First-principles data

Crystal; Space group; Case; Functional; Remark; Result
HfYB4; Pmmm; -; PBEsol; -; "density of states N(E) averaged over approximately EF ± 0.2 eV 0.201 states/eV per atom; VRH shear modulus G 204.3 GPa; VRH Young's modulus 465.1 GPa; Hill-averaged Poisson ratio 0.138; longitudinal sound velocity vl (polycrystalline) 7.787 km s⁻¹; transverse elastic wave velocity in the polycrystal 5.045 km s⁻¹"
CrMn2Ni; P4/mmm; +0.75% uniaxial strain along [100]; optPBE-vdW; doubtful; "density of states N(E) averaged over approximately EF ± 0.2 eV 0.897 states/eV per atom; mean carrier speed at the Fermi energy 2.152 10⁵ m/s; spin polarization near the Fermi level -48.84 %; maximum atom-resolved spin moment 2.714 Bohr magnetons; strain energy per atom 0.199 meV atom⁻¹; stress along the uniaxial loading direction (positive for tension) 0.705 GPa"
3R-NbS2; R3m; +0.75% shear strain between [11-20] and [1-100]; HSE06+D3(BJ); -; "density of states N(E) averaged over approximately EF ± 0.2 eV 0.698 states/eV per atom; mean carrier speed at the Fermi energy 3.002 10⁵ m/s; strain energy per atom 0.214 meV atom⁻¹; tangential stress 0.517 GPa"
YbNi4Cd; F-43m; -2% biaxial strain in the (111) plane; HISS; -; "density of states N(E) averaged over approximately EF ± 0.2 eV 0.468 states/eV per atom; strain energy per atom 7.891 meV atom⁻¹; average in-plane stress (σxx + σyy)/2 (tensile > 0) -4.865 GPa"
Nb₃Mo₃SnGe; R3; -; optB88-vdW; -; density of states N(E) averaged over approximately EF ± 0.2 eV 0.420 states/eV per atom
Co₂Ge₂Si; P3̄m1; -; r2SCAN-L; -; density of states N(E) averaged over approximately EF ± 0.2 eV 0.496 states/eV per atom
Sc₃N₂; P3̄m1; -; PBEsol; -; "density of states N(E) averaged over approximately EF ± 0.2 eV 0.304 states/eV per atom; VRH shear modulus G 79.02 GPa; VRH Young's modulus 197.0 GPa; elastic tensor component C11 306.4 GPa; elastic tensor component C12 74.86 GPa; elastic tensor component C13 46.75 GPa"
TaB; Cmcm; +3% shear strain between [100] and [010]; revTPSS; -; "density of states N(E) averaged over approximately EF ± 0.2 eV 0.210 states/eV per atom; mean carrier speed at the Fermi energy 6.597 10⁵ m/s"
Ti2Mo; I4/mmm; -; vdW-DF-cx; -; "density of states N(E) averaged over approximately EF ± 0.2 eV 1.637 states/eV per atom; mean carrier speed at the Fermi energy 2.585 10⁵ m/s"
VPd₂Pt; P4/mmm; -; LDA; -; "density of states N(E) averaged over approximately EF ± 0.2 eV 1.072 states/eV per atom; mean carrier speed at the Fermi energy 2.330 10⁵ m/s; spin polarization near the Fermi level 84.32 %; maximum atom-resolved spin moment 1.150 Bohr magnetons"
Ti3Te4; R-3m; -; vdW-DF-C09; -; "density of states N(E) averaged over approximately EF ± 0.2 eV 1.200 states/eV per atom; spin polarization near the Fermi level 74.32 %; maximum atom-resolved spin moment 1.403 Bohr magnetons"
Sc₂Mg; Cmcm; -; LDA; -; density of states N(E) averaged over approximately EF ± 0.2 eV 1.430 states/eV per atom